Calculated properties

compound & symmetry & system & method & remark & d(Al–Al) (most elongated Al–Al bond, shear strain γ = 43.8%) [Å] \\
\hline
platinum dialuminide & Fm$\bar{3}$m, #225 & fluorite-type structure, in shear on (110) along [1-10], other stresses relaxed & r2SCAN & past the peak, where the crystal may have given way; past the first instability in r2SCAN & 3.417 \\